Computed values

Compound; Space group; System; expt.; Functional; Remark; Formation energy from the elements [eV atom⁻¹]
niobium tin carbide MAX phase; -; -; -; GGA-PBEsol; -; -0.54
Ba3ZrNb2O9; P4/mmm; -; -; r2SCAN+rVV10; doubtful: it includes the strain energy of another functional's geometry; -3.33
Al3Cu2Pt; P4/mmm, #123; -; -; MACE-MPA-0 (machine-learned potential); -; -0.45
ZnTe (zinc telluride); Cmcm, #63; -; ZnTe (zincblende (B3), F-43m): formation enthalpy -120 kJ/mol (298 K); WC; doubtful: it includes the strain energy of another functional's geometry; -0.15
Sn2GeSiTe8; Pmmm, #47; -; -; r2SCAN+rVV10; doubtful: it includes the strain energy of another functional's geometry; 0.19
Zr3O; R32; -; -; SevenNet-0 (machine-learned potential); -; -1.38
CoMgRbF6; Imma, #74; -; -; PBE+U; -; -3.00
Ni3Pd2; C2/m, #12; FM ordering; -; PW91; doubtful: it includes the strain energy of another functional's geometry; 0.04
GaAlSbAs; Cm, #8; -; -; LAK; doubtful: it includes the strain energy of another functional's geometry; -0.34
VZnRbF6; Imma, #74; -; -; PBE+U; -; -3.03
Zn3Pt3Ge2; Pm, #6; -; -; DFT-LDA; doubtful: it includes the strain energy of another functional's geometry; -0.34
Pt2Ni2GeSi; Cm; -; -; DFT-LDA; doubtful: it includes the strain energy of another functional's geometry; -0.47
TaSi4C5; Imm2; -; -; GGA-PBEsol; -; -0.05
PtCoFe6; Amm2, #38; -; -; GGA-PBE; doubtful: it includes the strain energy of another functional's geometry; -0.03
Si3As4; P6_3/m, #176; -; -; vdW-DF-cx; doubtful: it includes the strain energy of another functional's geometry; 0.25
GaIn2PAs2; I-4m2, #119; -; -; PET-OMat-S+D3(BJ) (machine-learned potential); -; -0.20
Ga6Co6Mg; P6/mmm, #191; -; -; GGA-PBE; -; -0.20
SnZrBa4O8; C2/m, #12; -; -; DFT-LDA; -; -3.10
Hf3SSe4Te; P3m1, #156; -; -; DFT-LDA; doubtful: it includes the strain energy of another functional's geometry; -1.35
Sn6Cu5Au; C2/m, #12; -; -; PET-OMat-S (machine-learned potential); -; -0.05
Si5GeSb8; Pm, #6; -; -; DFT-LDA; doubtful: it includes the strain energy of another functional's geometry; 0.42
RuNb; Cmmm, #65; -; -; GGA-PBEsol; -; -0.06
AlSc4N5; R-3m, #166; -; -; GGA-PBE; -; -1.73
Cs4F2ICl; P4/mbm; -; -; GGA-PBEsol; -; -2.18